Simulation summary

Task: estimate the DFT-HSE06 result for Ga replacing Si adjacent to Be replacing Si in 4H-silicon carbide (4H polytype, charge 0, spin 1/2, on the hexagonal site of Si and the hexagonal site of Si, about C1 symmetry, nucleus: Si with 4 C at 1.86 to 1.90 Å, 1.86 Å from the atom with the most spin) (remark: not fully relaxed; probably depends on the cell's size; the isotropic part lacks core polarization).
Answer: ²⁹Si a_iso 13.2 MHz and silicon-29 dipolar hyperfine coupling constant (A∥ − A_iso)/2 0.24 MHz

Task: estimate the PBEsol on HSE06 geometries result for a substitutional Se dopant adjacent to a substitutional As dopant in diamond cubic silicon (Fd-3m) (charge 0, spin 1/2, about C3v symmetry, nucleus: Si with 4 Si at 2.36 Å, 3.68 Å from the atom with the most spin, mean of 6 alike) (remark: probably depends on the cell's size; the isotropic part lacks core polarization).
Answer: ²⁹Si a_iso -12.1 MHz and silicon-29 dipolar hyperfine coupling constant (A∥ − A_iso)/2 -0.56 MHz

Q: What does PBEsol on HSE06 geometries give for Ge replacing Si adjacent to C replacing Si in beta-silicon nitride (charge -1, spin 1/2, about C1 symmetry, nucleus: Si with 4 N at 1.72 to 1.74 Å, 2.49 Å from the atom with the most spin) (remark: the isotropic part lacks core polarization)?
A: The ²⁹Si a_iso is -61.5 MHz and the silicon-29 dipolar hyperfine coupling constant (A∥ − A_iso)/2 is -3.22 MHz.